Calculated properties

LAK on r²SCAN geometries gives an O atom (bonded to 1 In, 1 Ga and 1 Zn; to 2 In, 1 Ga and 1 Zn without the defect; 3.15 Å from the defect) at an O vacancy (charge 0; the missing O was bonded to 1 In, 1 Ga and 1 Zn; nearest metals Zn at 1.3 Å, Ga at 2.0 Å, In at 2.4 Å, Ga at 3.2 Å and Ga at 3.5 Å) in a-InGaZnO<sub>4</sub> obtained at a quenching rate of 270 K ps⁻¹ (remark: such values missed their lab check; a learned potential made the glass) an electric quadrupole coupling constant C_Q of the O-17 nucleus of 5.29 MHz.